DFT results

When barium lanthanum indate (BaLaInO4) in P2_1 is calculated with HSE, the calculated energy gap is 4.2 eV. When Ta4B3C2 in Cmcm is calculated with GGA-PBE, the bulk modulus is 307 GPa. We ran DD-r²SCANH with spin-orbit coupling on BaPb2F6 in Immm and found that its offset of the lowest direct gap above the band gap computed with DD-r²SCANH is 0.42 eV. When IrTeI in P3m1 is calculated with r²SCAN+rVV10, the calculated density is 8.87 g/cm3 and the cohesive energy is 4.05 eV/atom. We ran the RPA on formation and cohesion (on PBEsol's orbitals) on Li4Ni3GaGe2 in R3m and found that its RPA formation energy is -0.36 eV/atom. We ran r²SCAN+U on MnRuO4 in I4_1md and found that its E_f is -1.6 eV/atom. When S-MgCuAl2 is calculated with GGA-PBE, the rigidity modulus is 46.2 GPa and the elastic modulus is 116 GPa. We ran GGA-PBE on Na3(OH)2Br in P2_1/m and found that its net magnetic moment μ is 0.0 μ_B/atom. When C7N2S2F5 in C2/c is calculated with r²SCAN+D4, the calculated energy gap is 1.4 eV. When TlCuCl2F in Cmme is calculated with a study of an altermagnet's splitting in HSE06 (with r²SCAN+rVV10's k-mesh correction) (remark: from a coarse k-mesh), the average altermagnetic splitting ⟨ΔE⟩ from HSE06 is 0.033 eV. We ran r²SCAN+U on CeRe2O7 in Cmcm and found that its calculated density is 8.14 g/cm3, its E_compound − E_competing phases is 165 meV atom⁻¹ and its density of states at the Fermi energy is 0.28 per eV per atom. When LiRhTiO4 in Ima2 (NM calculation) is calculated with r²SCAN, the V/N is 11 Å^3/atom. When potassium aluminate (KAlO2) in I-42d is calculated with HSE, the calculated smallest direct gap is 5.75 eV, the calculated density is 2.81 g/cm3 and the E_compound − E_competing phases is -143 meV atom⁻¹. When Pt2HfO6 in P-31m is calculated with r²SCAN+rVV10, the V/N is 11 Å^3/atom. We ran r²SCAN on Ba2CuPdO4 in Imma and found that its E_f is -1.8 eV/atom. We ran r²SCAN on sodium fluoroborate (NaBF4) in I-4 and found that its calculated density is 2.48 g/cm3 and its cohesive energy is 4.93 eV/atom. Experimentally, NaBF4 (orthorhombic, Cmcm) has a density of 2.47 g/cm³ (293 K).